First-principles data

Task: estimate the HSE result for Mn3CdGe2 (#191).
Answer: transverse acoustic velocity vT in polycrystalline form 2.487 km s⁻¹ and ΘD (elastic) 305.0 K

Task: estimate the PET-OMat-S (machine-learned potential) result for Rb4SbAsSn2H2 (#6).
Answer: transverse acoustic velocity vT in polycrystalline form 1.418 km s⁻¹ and ΘD (elastic) 144.4 K

Q: What does MACE-MPA-0 (machine-learned potential) give for Ta4CoIr3Ge4 (#160)?
A: The transverse acoustic velocity vT in polycrystalline form is 1.983 km s⁻¹ and the ΘD (elastic) is 252.6 K.

Task: estimate the PET-OMat-S (machine-learned potential) result for Mg2AgPd3Zn2 (#69).
Answer: transverse acoustic velocity vT in polycrystalline form 2.189 km s⁻¹ and ΘD (elastic) 292.6 K

Task: estimate the PET-OMAD-S (machine-learned potential) result for K2PtTeSe (#12).
Answer: transverse acoustic velocity vT in polycrystalline form 1.492 km s⁻¹ and ΘD (elastic) 161.0 K

Q: What does PET-OMat-S (machine-learned potential) give for Sc6Mn3Al2GaC3 (C2/m)?
A: The transverse acoustic velocity vT in polycrystalline form is 4.396 km s⁻¹ and the ΘD (elastic) is 583.9 K.

Task: estimate the PET-MAD-S 1.6 (machine-learned potential) result for Cd2Hg3SeTe4 (#5).
Answer: transverse acoustic velocity vT in polycrystalline form 1.346 km s⁻¹ and ΘD (elastic) 139.1 K

Task: estimate the PET-OMat-S (machine-learned potential) result for Mg4HfZr3Ni8 (#139).
Answer: transverse acoustic velocity vT in polycrystalline form 2.512 km s⁻¹ and ΘD (elastic) 338.0 K